Computed values

At the PBEsol level, the band of the C-C stretch of CH3 bonded to C (mixed with the rock of CH3 bonded to C; the higher in wavenumber of 2 such; 2 modes per cell) at the reacting site after the step O-SiMe3* + [AlMe2(OiPr)]2 → O-Al2Me3(OiPr)2* + SiMe4 (earlier: SiMe3(NMe2) binds at O-H and loses NMe2 as HNMe2) on α-cristobalite SiO2(101) with 4.9 single silanols per nm² (1.6 nm² cell) (remark: such values missed their lab check in r2SCAN+rVV10; the product may have lower forms) shows an intensity-weighted band center in the harmonic approximation of 1136 cm-1.